Simulation summary

crystal	space group	system	functional	remark	result
wurtzite aluminum nitride	-	gallium-lithium pair (Ga_{Al}–Li_{Al}), charge -1, spin 1/2, about Cs symmetry, nucleus: N with 3 Al at 1.82 to 1.85 Å and 1 Li at 1.95 Å, 3.31 Å from the atom with the most spin, mean of 2 alike	DD-PBE0 on HSE06 geometries	-	isotropic ¹⁴N hyperfine coupling a 2.92 MHz; axial ¹⁴N hyperfine coupling b (A∥ = a + 2b) 1.96 MHz; net spin on the atom (in its Voronoi cell) 0.036 electrons
h-boron nitride	-	carbon-silicon pair (C_{B}–Si_{B}), at the measured lattice, charge +1, spin 1/2, about C1 symmetry, nucleus: N with 2 B at 1.43 to 1.44 Å and 1 Si at 1.68 Å, 1.68 Å from the atom with the most spin	r2SCAN on HSE06 geometries	in a test radical the isotropic part was over 25% off the all-electron value	isotropic ¹⁴N hyperfine coupling a 20.0 MHz; axial ¹⁴N hyperfine coupling b (A∥ = a + 2b) 3.91 MHz
wurtzite gallium nitride	No. 186	potassium incorporated on the gallium sublattice (K_{Ga}), charge 0, spin 1, about Cs symmetry, nucleus: N with 4 Ga at 1.93 to 1.96 Å, 2.83 Å from the atom with the most spin, mean of 2 alike	PBEsol on HSE06 geometries	-	isotropic ¹⁴N hyperfine coupling a 1.76 MHz; axial ¹⁴N hyperfine coupling b (A∥ = a + 2b) 1.40 MHz; quadrupole coupling eQVzz/h of ¹⁴N -0.21 MHz; net spin on the atom (in its Voronoi cell) 0.052 electrons